Computed values

Within PBEsol ΔSCF on r2SCAN+rVV10 geometries, a Ti atom (bonded to 4 Cl, and to Si of the surface) of intact adsorbed TiCl4 on bare (010) surface of NiSi (space group Pnma, b < a and b < c) (surface concentration Γ = 0.89 nm⁻²) (remark: its lab check passed, but had no case like this; the thin slab distorts; the surface is metastable, as it has a lower form; may be in another magnetic state; its calibration, in a metal, may not carry over; at best metastable, as a reacted form is lower; less sure for a transition metal in a compound) is found to have a core-level Ti 2p3/2 binding energy (from the Fermi level, calibrated to one measured line) of 454.28 eV.

Within r2SCAN ΔSCF on r2SCAN+rVV10 geometries, an O atom (bonded to 3 Co of the surface) of reacted N2O (split into N2 (on Co) and O (on Co)) on bare (0001)-oriented cobalt surface (surface concentration Γ = 1.19 nm⁻²) (remark: not checked against measurements; other products may be lower) is found to have a core-level O 1s binding-energy shift (relative to O bonded to N in gaseous N2O, after adding the adsorbate-free surface's work function) of -7.60 eV, an initial-state part of the O 1s shift (relative to O bonded to N in gaseous N2O, after adding the adsorbate-free surface's work function) of -2.06 eV and a final-state (screening) part of the O 1s shift (relative to O bonded to N in gaseous N2O, after adding the adsorbate-free surface's work function) of -5.54 eV.